Computed values

[HSE] ordered Hf0.5Zr0.5O2 in Pc, Cr_{Hf}, polar orthorhombic phase, Hf and Zr in alternate (001) planes, charge +1, spin 1/2, about C1 symmetry, nucleus: O with 1 Cr at 1.61 Å, 1 Hf at 2.61 Å and 1 Zr at 2.70 Å, 1.61 Å from the atom with the most spin (remark: may be spin-contaminated): integrated p spin density inside the atomic PAW sphere = -0.192 electrons
[PBE0-D3(BJ) on r2SCAN+rVV10 geometries] a-Si4O5N2, reaction Si-N + HBr → Si-Br + H-N of one molecule with one Si-N bond, one representative 1.73 Å bond, attacked Si coordinated by 2 O and 2 N, leaving N by 3 Si at 107° and 129° to that bond (remark: barely checked against measurements; a learned potential made the glass; probably about 0.2 eV too low, to judge by coupled cluster on molecules; the highest of 2 saddles; the attacked bond doesn't fully break): barrier height ΔE‡ relative to the infinitely separated molecule and glass = 1.49 eV, activation energy relative to the molecule's lowest-energy state next to the bond = 1.95 eV